Crystal  Space group  Theory  Bulk modulus [GPa]
CdPo  No. 58  DFT (r2SCAN)  19
SiP2O7  C2/c  DFT (r2SCAN)  118
TcN  No. 204  DFT (r2SCAN)  242
BaMnF4  Cmc21  r2SCAN+U  58